DFT results

a free-standing (101) film of 8 cation layers cut from polar orthorhombic (Pca21) HfO2, polar axis c, with 1 × (O replaced by NH) on each face per 36 Å² cell / r2SCAN+rVV10 (remark: not checked against measurements; it may have no barrier to the lower form; only metastable) / average metal–oxygen bond distance for O bonded to 2 cations at the negatively poled surface 1.97 angstrom / mean Bader charge q_B of oxygen with 2 cation neighbours at the negatively polarised face -1.25 e / average metal–oxygen bond distance for O bonded to 3 cations at the negatively poled surface 2.12 angstrom / mean Bader charge q_B of oxygen with 3 cation neighbours at the negatively polarised face -1.32 e / ⟨d(M–OH)⟩ for μ_2-OH on the P− face 2.22 angstrom / avg. Bader partial charge of OH (bound to 2 cations, negative polar surface) -0.70 e
freestanding (101)-oriented Hf₀.₅Zr₀.₅O₂ thin film 4 cation layers thick, cut from the ferroelectric orthorhombic Pca2_1 phase, polar c axis, alternating Hf/Zr planes, (1×2) surface cell, 1 O²⁻ added to the positive face and as many removed from the negative face per 74 Å² / r2SCAN+rVV10 (remark: not checked against measurements; it may have no barrier to the lower form; only metastable) / average metal–oxygen bond distance for O bonded to 2 cations at the negatively poled surface 2.03 angstrom / mean Bader charge q_B of oxygen with 2 cation neighbours at the negatively polarised face -1.27 e / average metal–oxygen bond distance for O bonded to 3 cations at the negatively poled surface 2.12 angstrom / mean Bader charge q_B of oxygen with 3 cation neighbours at the negatively polarised face -1.31 e